Computed values

Within HSE06, with a whole hole, NH4Br (P-43m) (element: N, hole: whole) is found to have a N K-edge E0 (first inflection, HSE06) of 405.0 eV, a HSE06 first-peak position in N 1s XAS of 405.5 eV, a N 1s photoabsorption cross section at the lowest-energy peak (HSE06) of 6.533 Mb and a position of the nitrogen K-edge absorption maximum calculated with HSE06 of 405.5 eV.